non-crystalline InGaZnO4, In atom (bonded to 6 O; 3.99 Å from the defect) at an O vacancy (charge 0; the missing O was bonded to 2 In and 2 Zn; nearest metals In at 1.4 Å, Zn at 1.8 Å, In at 2.4 Å, Zn at 2.8 Å and In at 3.8 Å) | HSE06 on r2SCAN geometries (remark: such values missed their lab check, which had only other elements; a learned potential made the glass) | quadrupole coupling C_Q of ¹¹⁵In: -184 MHz